Computed values

the gas-phase insertion pathway from Nb(CH3)3Cl2 + SiH2 to Nb(SiH2CH3)(CH3)2Cl2 was studied in ωB97M-V//ωB97X-D3(BJ) (remark: this method missed its lab check on transition metals' reaction enthalpies), where its ΔH of reaction at 298 K equals -238.0 kJ mol⁻¹, its molar Gibbs energy change on reaction at 100 °C and a pressure of 1 bar equals -175.9 kJ mol⁻¹, its molar Gibbs energy change on reaction at 200 °C and a pressure of 1 bar equals -159.6 kJ mol⁻¹, its molar Gibbs energy change on reaction at 300 °C and a pressure of 1 bar equals -143.6 kJ mol⁻¹ and its molar Gibbs energy change on reaction at 400 °C and a pressure of 1 bar equals -127.7 kJ mol⁻¹.
the gas-phase oxidative addition IrCp(CO) + SiH2Cl2 → IrH(SiHCl2)Cp(CO) was studied in r2SCAN-D4//ωB97X-D3(BJ) (remark: the same calculation in ωB97M-V missed its lab check on transition metals' reaction enthalpies; strong spin-orbit coupling is left out), where its ΔH of reaction at 298 K equals -315.7 kJ mol⁻¹.
a two-atom system of uncharged Rb and Re in free space (lowest-energy state found, with respect to the isolated atoms) was studied in scalar-relativistic Hartree-Fock (remark: not checked against measurements; lacks spin-orbit coupling, which matters here), where its interaction potential at an internuclear distance of 3 Å equals 0.946 eV.
Within scalar-relativistic LDA, a two-atom system of uncharged Si and Ge in free space (lowest-energy state found, with respect to the isolated atoms) (remark: not checked against measurements) is found to have an interaction potential at an internuclear distance of 0.2 Å of 8511.7 eV, an interaction potential at an internuclear distance of 0.25 Å of 5325.5 eV, an interaction potential at an internuclear distance of 0.3 Å of 3470.1 eV, an interaction potential at an internuclear distance of 0.35 Å of 2337.1 eV, an interaction potential at an internuclear distance of 0.4 Å of 1633.2 eV and an interaction potential at an internuclear distance of 0.45 Å of 1182.4 eV.
Within DLPNO-CCSD(T)/CBS//B3LYP-D4 plus ωB97M-V/SMD solvation, the aqueous cleavage of the Si-H bond of Si(SiH3)(PH2)(OH)-H (a cluster model of silicon with phosphorus) by HF2⁻ (3 additional explicit H₂O, etchant at 1 mol L⁻¹, associative reaction path) (remark: this method missed its lab check; the change with temperature is unreliable) is found to have a base-10 logarithm of the per-bond Eyring rate in s⁻¹ at 80 °C and an etchant concentration of 1 mol L⁻¹ of 1.9.
Mn substituting for Al at the (211) twin boundary in θ-CuAl2 (2.71 solute atoms per nm²) was studied in LDA + Landauer transport (remark: the same calculation in r2SCAN missed its lab check on pure metals' clean boundaries; may include another fault beside the boundary; what a magnetic solute adds depends strongly on the functional; may not be converged), where its ΔRA relative to the clean boundary equals 0.247 fΩ m², its resistance–area product (RA) equals 1.10 fΩ m², its average probability of electron reflection equals 52.3 % and its area-normalised Landauer conductance, G/A equals 0.4772 ×10¹⁵ S/m².
Sn on Ge's site in zinc-blende GeSi (space group F-43m) (ordered model, neutral, 1e20 defects/cm³) was studied in PBEsol (partly with r2SCAN force constants) + T-matrix and Boltzmann transport (remark: the same calculation in r2SCAN missed its lab check; the real, disordered material conducts heat much less well), where its phonon thermal conductivity at room temperature with the defect's mass mismatch but unchanged force constants equals 74.1 W/m-K and its κ_L (300 K, defect IFC perturbation only) equals 97.4 W/m-K.
the gas-phase dissociative ionization e⁻ + PH2(OSiMe3) → PH(OSiMe3)⁺ + H + 2 e⁻ was studied in CCSD(T)//ωB97X-D3(BJ) (remark: not checked against measurements), where its thermodynamic threshold (T = 0 K) equals 10.68 eV.
Within r2SCAN+rVV10, polar orthorhombic (Pca21) HfO2 with Ni on 6.25% of the cation sites and compensating vacancies on 3.12% of the O sites (stress-free, one quasi-random Hf30Ni2O62 cell, uniform polarization reversal through the tetragonal structure) (remark: not checked against measurements; the tetragonal structure is distorted) is found to have a transition-state energy for polarization switching, relative to the initial polar state of 62.4 meV per formula unit, a reaction energy of polarization switching, E_final − E_initial, without dopant rearrangement of 7.8 meV per formula unit and a spontaneous polarisation along c, taken as half the switched charge of 46.1 μC cm⁻².
gaseous RuF6⁺ (quartet, cation of: ruthenium hexafluoride) was studied in ωB97X-D3(BJ) (remark: a ground state's spin is unsure; the ion may have a lower form), where its Hirshfeld charge of the ruthenium atom equals 1.18 e, its least positive Hirshfeld charge at a single F center equals -0.11 e, its most positive fluorine Hirshfeld atomic charge equals 0.12 e, its spin population (Hirshfeld) of the ruthenium atom equals 1.28, its least positive Hirshfeld spin population of any fluorine atom equals 0.04 and its highest Hirshfeld-partitioned spin population at a single F center equals 0.99.
interstitial oxygen in amorphous indium zinc oxide (In:Zn = 1:5) (at a site where it rests at charge 0 as a peroxide ion, with O bonded to Zn at 2.05 Å, In at 2.39 Å, and O bonded to Zn at 2.03 Å, Zn at 2.22 Å, Fermi level at the conduction band minimum, against ½O2) was studied in HSE (remark: a learned potential made the glass; not checked against measurements, and a related check on crystals missed; one site in one model), where its ΔE_f (charge 0) equals 0.43 eV and its ΔE_f (charge -2) equals -0.37 eV.
Within transition-state theory on rev-vdW-DF2//r2SCAN+rVV10, HfCl4 adsorbed on a full inhibitor layer of aniline (bound by aniline → C6H6N* + ½ H2; 3.9 per nm²), less one molecule per cell, on bare Cu(100) (1.01 nm² cell) (remark: not checked against measurements; the inhibitors move aside, over an unknown barrier; with estimated vibrations) is found to have a k_B T² d ln k_des/dT for molecular desorption at 250 °C of 1.46 eV, a 150 °C rate constant for desorption as the intact molecule, as log10(k/s⁻¹) of -0.7, a 250 °C rate constant for desorption as the intact molecule, as log10(k/s⁻¹) of 2.6 and a 350 °C rate constant for desorption as the intact molecule, as log10(k/s⁻¹) of 4.9.